{"formula": "MgCd2BeS4", "sg": "P3m1", "xc": "r2SCAN meta-GGA", "orientationally averaged effective hole mass (harmonic average) [m_0]": 0.574}
{"formula": "ordered W0.375Mo0.625N", "sg": "C2/m, no. 12", "case": "+2% uniaxial strain along [001]", "xc": "GGA-PBEsol", "near-Fermi-level density of states (DOS, window half-width ≈ 0.4 eV) [states/eV per atom]": 0.445, "E_strain [meV/atom]": 5.742, "longitudinal stress in uniaxial tension (+) or compression (−) [GPa]": 9.486}